DFT results

According to r2SCAN+rVV10, InPtTe4 [C2/m, No. 12] has a bulk modulus of 51 GPa.
According to r²SCAN, BiO6WY [P-31c, No. 163] has a bulk modulus of 133 GPa.
At the r2SCAN+rVV10 level, La5Sb8Y3 [R-3m, No. 166] shows a bulk modulus of 60 GPa.
At the r2SCAN+U level, O7P2RbTi [P21/c, No. 14] shows a bulk modulus of 55 GPa.